DFT results

According to PET-OMat-S (machine-learned potential), Zn$_{2}$OsY$_{3}$ in P4/mmm has an energy of formation of -0.33 eV/atom. At the HSE06 hybrid DFT level, Zn$_{2}$MgTe$_{3}$ in Imm2 shows an energy of formation of -0.75 eV/atom. At the PET-OMat-S (machine-learned potential) level, InTiHf in P4/nmm shows an energy of formation of 0.02 eV/atom. According to r²SCAN+rVV10, PtTlF6 in C2/m has an energy of formation of -1.71 eV/atom.